1. Mg-doped rutile TiO2 with 1 Mg replacing Ti and 1 O vacancy per 8 formula units, lowest arrangement found, (101) film clamped to the lattice of IrO2, space group P1, the ideal rutile cell's axes, single domain at 0 K and fixed strain: r2SCAN+rVV10 with PBEsol's Born charges and ε∞ (remark: this method missed its lab check; for one orientation of the dopants; undoped rutile TiO2 comes out much too soft) secant permittivity along the film normal between ±1 MV/cm 77.6, induced OOP polarization at 1 MV/cm (dielectrically stiffer sense) 6.69 μC/cm2, out-of-plane energy storage density at 1 MV/cm (stiffer polarity) 3.27 J/cm³
2. anatase-type TiO2, (101) film at -2% biaxial strain, space group C2/m, the ideal anatase cell's axes, single domain at 0 K and fixed strain: LDA (remark: the same calculation in r2SCAN+rVV10 missed its lab check) secant permittivity along the film normal between ±1 MV/cm 58.2, P(1 MV/cm) − P(0) along the film normal 5.07 μC/cm2, energy stored per unit volume at a through-thickness field of 1 MV/cm 2.53 J/cm³
3. rutile TiO2 with 1 Ti replaced by Al and 1 interstitial lithium in a supercell of 8 formula units, lowest arrangement found, stress-free, space group P1, the ideal rutile cell's axes a ≤ b, single domain at 0 K and fixed strain: r2SCAN+rVV10 with PBEsol's Born charges and ε∞ (remark: this method missed its lab check; the cell is polar, so this may be a frozen ferroelectric's response; undoped rutile TiO2 comes out much too soft) dielectric constant along c between fields of ±1 MV/cm 100, electric polarisation induced by a 1 MV/cm field in the less polarisable sense of the c axis 8.42 μC/cm2, electrostatic energy density stored under a c-axis field of 1 MV/cm in the stiffer sense 4.10 J/cm³, dielectric polarization induced by a c-axis bias of 1 MV/cm of the softer polarity 9.10 μC/cm2, dielectric energy storage density at 1 MV/cm along the more polarizable of the +c and −c directions 4.58 J/cm³
4. anatase-phase TiO2 with 4 Ga substituted for Ti and 2 O atoms removed in a cell of 8 formula units, lowest arrangement found, stress-free, space group P1, the ideal anatase cell's axes a ≤ b, single domain at 0 K and fixed strain: r2SCAN+rVV10 with PBEsol's Born charges and ε∞ (remark: this method missed its lab check; the anatase cell is probably only metastable; the anatase cell is partly reconstructed) dielectric constant along b between fields of ±1 MV/cm 22.8, induced polarization ΔPb at 1 MV/cm (E ∥ b, polarity with the weaker response) 1.92 μC/cm2, dielectric energy density at 1 MV/cm applied in the less easily polarised sense of the b axis 0.96 J/cm³, b-axis polarization induced by a 1 MV/cm field of the softer polarity 1.93 μC/cm2, stored energy density at 1 MV/cm along the b axis for the softer field polarity 0.97 J/cm³
5. MgO:Ca (rock salt, 2 Ca_Mg in 16 f.u.), one quasi-random cell, stress-free, space group Fmmm, pseudocubic axes a ≤ b ≤ c, single domain at 0 K and fixed strain: r2SCAN+rVV10 with PBEsol's Born charges and ε∞ (remark: not checked against measurements; r2SCAN+rVV10 misses the rise in permittivity seen in real (Be,Mg)O films) dielectric constant along c between fields of ±1 MV/cm 11.6, ΔPc at 1 MV/cm 0.94 μC/cm2, energy-storage density W at E = 1 MV/cm (E ∥ c) 0.47 J/cm³
6. perovskite SrTiO3 with 1 Hf for Ti in 4 formula units, (110) film clamped to the lattice of SrRuO3, space group P1, pseudocubic axes a ≤ b, single domain at 0 K and fixed strain: r2SCAN+rVV10 with PBEsol's Born charges and ε∞ (remark: this method missed its lab check; for one orientation of the dopants; seems to include a switch that may be irreversible; the cell is polar, so this may be a frozen ferroelectric's response; omits the quantum motion that keeps real SrTiO3 non-polar) secant permittivity along the film normal between ±1 MV/cm 207, induced OOP polarization at 1 MV/cm (dielectrically stiffer sense) 17.57 μC/cm2, out-of-plane energy storage density at 1 MV/cm (stiffer polarity) 3.63 J/cm³
7. Sn-doped CaTiO3 perovskite (5 Sn replacing Ti per 8 f.u.), one quasi-random cell, stress-free, space group P1, pseudocubic axes a ≤ b ≤ c, single domain at 0 K and fixed strain: PBEsol (remark: not checked against measurements; r2SCAN+rVV10 overestimates undoped CaTiO3's permittivity) secant permittivity along a between ±1 MV/cm 37.0, field-induced polarization along a at 1 MV/cm (stiffer sense) 2.89 μC/cm2, energy storage density at 1 MV/cm along the a axis, in the stiffer sense 1.42 J/cm³, change in a-axis polarization from 0 to 1 MV/cm for the field polarity with the larger response 3.47 μC/cm2, energy stored per unit volume at 1 MV/cm along a, in the more easily polarised sense 1.82 J/cm³
8. Zn-doped SrTiO3 perovskite (1 Zn replacing Sr per 8 f.u.), stress-free, space group Amm2, pseudocubic axes a ≤ b ≤ c, single domain at 0 K and fixed strain: r2SCAN+rVV10 with PBEsol's Born charges and ε∞ (remark: this method missed its lab check; the cell is polar, so this may be a frozen ferroelectric's response; omits the quantum motion that keeps real SrTiO3 non-polar) secant permittivity along a between ±1 MV/cm 124, electric-field-induced polarisation in the a direction at 1 MV/cm 10.89 μC/cm2, energy stored per unit volume at 1 MV/cm in the a direction 4.58 J/cm³
9. (N, F) co-doped BaTiO3 perovskite (1 N and 1 F on O sites per 8 f.u.), lowest arrangement found, stress-free, space group Cm, pseudocubic axes a ≤ b ≤ c, single domain at 0 K and fixed strain: r2SCAN+rVV10 with PBEsol's Born charges and ε∞ (remark: this method missed its lab check; seems to include a switch that may be irreversible; the cell is polar, so this may be a frozen ferroelectric's response) dielectric constant along b between fields of ±1 MV/cm 219, induced polarization ΔPb at 1 MV/cm (E ∥ b, polarity with the weaker response) 6.79 μC/cm2, dielectric energy density at 1 MV/cm applied in the less easily polarised sense of the b axis 2.95 J/cm³, b-axis polarization induced by a 1 MV/cm field of the softer polarity 31.87 μC/cm2, stored energy density at 1 MV/cm along the b axis for the softer field polarity 4.21 J/cm³
10. a (100) superlattice of rutile TiO2 and GeO2, 1 and 3 cation planes in turn, stress-free, space group P2/m, the ideal rutile cell's axes, single domain at 0 K and fixed strain: LDA (remark: the same calculation in r2SCAN+rVV10 missed its lab check; undoped rutile TiO2 comes out much too soft) k value normal to the layers between fields of ±1 MV/cm 18.9, change in cross-plane polarization from 0 to 1 MV/cm 1.58 μC/cm2, stored energy density ∫E dP from 0 to 1 MV/cm normal to the layers 0.79 J/cm³
11. perovskite BaTiO3, (001) film clamped to the lattice of SrRuO3, space group P4mm, pseudocubic axes a ≤ b, single domain at 0 K and fixed strain: r2SCAN+rVV10 with PBEsol's Born charges and ε∞ (remark: this method missed its lab check; the cell is polar, so this may be a frozen ferroelectric's response) secant permittivity along the film normal between ±1 MV/cm 20.1, induced OOP polarization at 1 MV/cm (dielectrically stiffer sense) 1.69 μC/cm2, out-of-plane energy storage density at 1 MV/cm (stiffer polarity) 0.83 J/cm³
12. a (001) superlattice of rutile TiO2 and ZrO2, 1 and 1 cation planes in turn, stress-free, space group Cmc21, the ideal rutile cell's axes a ≤ b, single domain at 0 K and fixed strain: PBEsol (remark: the same calculation in r2SCAN+rVV10 missed its lab check; the cell is polar, so this may be a frozen ferroelectric's response; undoped rutile TiO2 comes out much too soft) k value normal to the layers between fields of ±1 MV/cm 42.9, polarization induced by 1 MV/cm (normal to the layers, in the stiffer sense) 3.57 μC/cm², energy density stored at 1 MV/cm (normal to the layers, in the stiffer sense) 1.77 J/cm³, polarization induced by 1 MV/cm (normal to the layers, in the softer sense) 3.85 μC/cm², energy density stored at 1 MV/cm (normal to the layers, in the softer sense) 1.95 J/cm³